DFT results

Crystal  Symmetry  Case  Method  Remark  Result
Sc2CoHfGe3  Pnma  -  PBE  -  largest spin moment on one atom 0.000 μB
ordered Ge0.75Si0.25  P-6m2  uniaxially strained by +1% along [0001]  GFN1-xTB (tight binding)  -  energy relative to the unstrained cell 0.892 meV/atom; uniaxial stress, positive in tension 1.189 GPa
TiSiC2  P3m1  -  r2SCAN  -  mean electronic relative permittivity 11.26; long-wavelength refractive index (mean over directions) 3.355
ordered Hf0.5Zr0.5NBr  -  two-dimensional (2D) nanosheet, uniaxially strained in-plane by +3%, normal to a shortest lattice vector  PBE  -  electron effective mass 0.60 m_e
ordered Ge1.5Si1.5N4  R3  -  r2SCAN  doubtful: it includes the strain energy of another functional's geometry  formation energy -0.65 eV/atom
ordered In0.4Ga0.6P  R3m  -  GFN1-xTB (tight binding)  -  bulk modulus 71 GPa
Sn2GeSiO8  I-4  -  rigid-ion Morse (force field)  -  elastic constant C11 297.7 GPa; elastic constant C12 320.3 GPa; elastic constant C13 83.35 GPa; elastic constant C33 161.4 GPa; elastic constant C44 30.89 GPa
PdSe2O5  C2/c  -  rev-vdW-DF2  -  shortest distance from Se to its first shell of neighbours 1.716 Å; longest distance from Se to its first shell of neighbours 1.824 Å